With PBEsol+DMFT, we obtain for an O substitutional on N (next to 4 Nb, 1 Ti and 1 Zr) in Zr2TiNbN4 [P4mm, No. 99] (site fraction 1/16) a long-time d-shell moment in the paramagnet (maximum over sites) of 0.167 Bohr magnetons and a largest instantaneous d-electron local moment of 1.607 Bohr magnetons.